Calculated properties

VCaSiO5 (P21/c), ion: Cu, by: interstitial, directions: 1; HSE06 (on a learned potential's structures, which DFT didn't relax again where its forces were small, with any size correction from that potential's own relaxations, and in HSE06's lattice); Em (Cu_i, lowest-barrier path, HSE06): 1.012 eV
ZnNiO2 (R-3m); HSE06 (on a learned potential's structures, which DFT didn't relax again where its forces were small, with any size correction from that potential's own relaxations, and in HSE06's lattice); Em (Cu_i, lowest-barrier path, HSE06): 0.13 eV
scheelite-type lanthanum arsenate; HSE06 (on a learned potential's structures, which DFT didn't relax again where its forces were small, with any size correction from that potential's own relaxations, and in HSE06's lattice); Em (Cu_i, lowest-barrier path, HSE06): 1.169 eV
two-layer pseudowollastonite (calcium metasilicate), ion: Cu, by: interstitial, directions: 1; a search for hops corrected in HSE06 (with a learned potential, which alone relaxed some or all structures); Em (Cu_i, lowest-barrier path, HSE06): 0.8 eV
LiCrSi2O6 (C2/c); HSE06 (on a learned potential's structures, which DFT didn't relax again where its forces were small, with any size correction from that potential's own relaxations, and in HSE06's lattice); Em (Cu_i, lowest-barrier path, HSE06): 0.789 eV
Ca2Ge7O16 (P-4b2); HSE06 (on a learned potential's structures, which DFT didn't relax again where its forces were small, with any size correction from that potential's own relaxations, and in HSE06's lattice); Em (Cu_i, lowest-barrier path, HSE06): 1.969 eV
Y2ZrO5 (Cmcm), ion: Cu, by: interstitial, directions: 1; a search for hops corrected in HSE06 (with a learned potential, which alone relaxed some or all structures); Em (Cu_i, lowest-barrier path, HSE06): 1.271 eV
Ca6ScCrB6O18 (R-3); HSE06 (on a learned potential's structures, which DFT didn't relax again where its forces were small, with any size correction from that potential's own relaxations, and in HSE06's lattice); Em (Cu_i, lowest-barrier path, HSE06): 0.525 eV
barium tetragermanate-type BaSi4O9 (P321); a search for hops corrected in HSE06 (with a learned potential, which alone relaxed some or all structures); Em (Cu_i, lowest-barrier path, HSE06): 1.311 eV